| formula | case | functional | result |
|---|---|---|---|
| transition structure for formation of CoH(CO)3 and BH2CH2CHCH2 via gas-phase ligand exchange of Co(CH2CHCH2)(CO)3 with BH3 | S = 0 pathway, step 1 of 2 | ωB97X-D3(BJ) | magnitude of the imaginary wavenumber 250 1/cm; Co···B separation in the additional bonding contact between the reactants 2.49 Å; Co-B Mayer bond order (extra bond between the reactants) 0.28; Hirshfeld charge of the first reactant fragment 0.38 e |
| TS of the addition reaction WOF4(g) + SiH4(g) → WH(SiH3O)F4(g) | singlet pathway | ωB97X-D3(BJ) | magnitude of the imaginary wavenumber 349 1/cm; W···Si separation in the additional bonding contact between the reactants 2.88 Å; W-Si Mayer bond order (extra bond between the reactants) 0.25; Hirshfeld charge of the first reactant fragment -0.08 e |
| TS of the addition reaction VOCl3(g) + N2H4(g) → V(NH2NH)(OH)Cl3(g) | singlet pathway | ωB97X-D3(BJ) | magnitude of the imaginary wavenumber 1651 1/cm; Hirshfeld charge of the first reactant fragment -0.42 e |
| gas-phase oxidative-addition TS for IrCl(CO)2 + NH3 → IrH(NH2)Cl(CO)2 | singlet pathway | ωB97X-D3(BJ) | magnitude of the imaginary wavenumber 1044 1/cm; Hirshfeld charge of the first reactant fragment -0.03 e |
| transition state of the gas-phase protolysis MoOCl4 + (CH3)3CNH2 → MoO((CH3)3CNH)Cl3 + HCl | singlet pathway | ωB97X-D3(BJ) | magnitude of the imaginary wavenumber 598 1/cm; Hirshfeld charge of the first reactant fragment -0.08 e |
| the transition state of the gas-phase protolysis Ru(EtCp)(dmpd) + HCl → Ru(EtCp)Cl + Hdmpd | singlet path, step 2 of 2; Hdmpd: 2,4-dimethyl-1,3-pentadiene, dmpd: 2,4-dimethylpentadienyl | ωB97X-D3(BJ) | magnitude of the imaginary wavenumber 207 1/cm; Hirshfeld charge of the first reactant fragment 0.54 e |
| transition structure for formation of WH(O)F3 and AlH2F via gas-phase ligand exchange of WOF4 with AlH3 | S = 0 pathway, step 2 of 2 | ωB97X-D3(BJ) | magnitude of the imaginary wavenumber 94 1/cm; Hirshfeld charge of the first reactant fragment -0.26 e |
| transition state of the gas-phase silylation Rh(hfac)(CO)2 + Si2H6 → Rh(SiH3)(CO)2 + SiH3OC(CF3)(CHC(CF3)(O)) | singlet path, step 1 of 2; hfac: hexafluoroacetylacetonate | ωB97X-D3(BJ) | magnitude of the imaginary wavenumber 223 1/cm; Rh···Si separation in the additional bonding contact between the reactants 2.79 Å; Rh-Si Mayer bond order (extra bond between the reactants) 0.32; Hirshfeld charge of the first reactant fragment 0.09 e |
| gas-phase oxidative-addition TS for Co(CO)3 + HI → CoHI(CO)3 | on the doublet potential energy surface | ωB97X-D3(BJ) | magnitude of the imaginary wavenumber 412 1/cm; Hirshfeld charge of the first reactant fragment -0.14 e; integrated spin density on the atoms of reactant 1 0.99 |
| transition state for the gas-phase abstraction reaction Zn(C2H5)2 + H → Zn(CH3CH)(C2H5) + H2 | on the doublet potential energy surface | ωB97X-D3(BJ) | magnitude of the imaginary wavenumber 1379 1/cm; Hirshfeld charge of the first reactant fragment 0.05 e; integrated spin density on the atoms of reactant 1 0.56 |
| transition state of the gas-phase protolysis Ru(C2H5)Cp(CO)2 + HCl → RuCpCl(CO)2 + C2H6 | S = 0 pathway, step 1 of 2 | ωB97X-D3(BJ) | magnitude of the imaginary wavenumber 1122 1/cm; Ru···H separation in the additional bonding contact between the reactants 1.98 Å; Ru-H Mayer bond order (extra bond between the reactants) 0.16; Hirshfeld charge of the first reactant fragment 0.41 e |
| the transition state of the gas-phase ligand exchange WOCl4 + AlH3 → WH(O)Cl3 + AlH2Cl | singlet path, step 2 of 2 | ωB97X-V | magnitude of the imaginary wavenumber 142 1/cm; W···Al separation in the additional bonding contact between the reactants 3.18 Å; W-Al Mayer bond order (extra bond between the reactants) 0.16; Cl···Al separation in the additional bonding contact between the reactants 3.01 Å; Cl-Al Mayer bond order (extra bond between the reactants) 0.14; Hirshfeld charge of the first reactant fragment -0.04 e |